DFT results

crystal	symmetry	system	theory	remark	result
cubic ScNi₂Pb	Fm3̄m, #225	-	HSE	-	elastic stiffness coefficient c44 67.52 GPa; ν_H 0.328; longitudinal acoustic velocity (polycrystalline average) 4.427 km s⁻¹; transverse sound velocity v_t of the polycrystalline aggregate 2.240 km s⁻¹; elastic Debye temperature θ_D 298.9 K
trigonal Cd₅HgSe₃Te₃	P3m1, #156	-	PET-MAD-S 1.6+D3(BJ) (machine-learned potential)	without LO-TO splitting	maximum zone-center phonon frequency (no LO-TO splitting) 191 1/cm
hexagonal InPbSb	P6₃mc, #186	-	LDA	-	theoretical bandgap energy 0.00 eV
orthorhombic BaYCuSe₃	Cmcm, #63	-	PBEsol0	without LO-TO splitting	maximum zone-center phonon frequency (no LO-TO splitting) 212 1/cm
orthorhombic Bi₂OS₂	Ibam, #72	shear strain of +3% between the [100] and [001] directions	GGA-PBEsol	-	lowest zone-centre optic mode frequency (negative when imaginary) 25.20 1/cm; average high-frequency dielectric constant 14.94; orientationally averaged refractive index in the long-wavelength limit 3.866
monoclinic WIrCuAl₃	P2/m, #10	-	GGA-PBEsol	-	longitudinal acoustic velocity (polycrystalline average) 4.879 km s⁻¹; transverse sound velocity v_t of the polycrystalline aggregate 2.453 km s⁻¹; elastic Debye temperature θ_D 318.5 K
tetragonal Cu₂SnGeP₄	I4̄, #82	-	GGA-PBEsol	-	elastic stiffness coefficient c33 114.9 GPa; elastic stiffness coefficient c44 30.98 GPa; ν_H 0.395
rhombohedral Sr₂PdCu	R3m, #160	(112̄0) in-plane biaxial strain of -3%, no out-of-plane cell relaxation	AM05	-	DOS within ~0.2 eV of E_F 0.650 states/eV per atom; ⟨v_F⟩ 4.654 10⁵ m/s
MgSiAs2	Pna21	-	GGA-PBEsol	-	average high-frequency dielectric constant 10.14; orientationally averaged refractive index in the long-wavelength limit 3.184
orthorhombic MoP₂	Cmc2₁, #36	shear strain of +4.5% between the [001] and [010] directions	MACE-MPA-0 (machine-learned potential)	-	energy difference ΔE with respect to the unstrained lattice 11.40 meV atom⁻¹; shearing stress (τ) 5.675 GPa
LaY2Cu3O6	C2/m	-	N12	doubtful: it includes the strain energy of another functional's geometry	E_form -2.34 eV per atom
L12 ZrRh₃	Pm3̄m, #221	(111) in-plane biaxial strain of +3.6%, no out-of-plane cell relaxation	SCAN	-	theoretical bandgap energy 0.00 eV
tetragonal Nb₂AlMo	P4/mmm, #123	-	GGA-PBEsol	-	lowest zone-centre optic mode frequency (negative when imaginary) 141.8 1/cm; phonon contribution to the basal-plane electrical resistivity at 300 K 34.55 μΩ·cm; phonon-limited electrical resistivity ρ_c at 300 K 59.63 μΩ·cm; λ_e-ph 0.660; electron mean free path at 300 K 2.996 nm
KTlPb2Br6	R3	-	HSE	-	theoretical bandgap energy 3.18 eV
Y2Sc2Se3S	Pm	-3% biaxial strain in the (001) plane	r²SCAN	-	longest Y–X distance (X = first-shell neighbor) 2.940 Å; out-of-plane strain ε_⊥ for the (001) orientation 2.572 %
Cs2Pd2CoS4	Fmmm	-	GGA-PBEsol	-	magnetization M 0.11 μB per atom